DFT results

With AM05, we obtain for Ag3AuAl4O8 in Imm2 a calculated band gap of 0.89 eV.